First-principles data

With r2SCAN, we obtain for a (102)-oriented Ta2NbPd3 surface in Pmma a workfunction of 4.50 eV.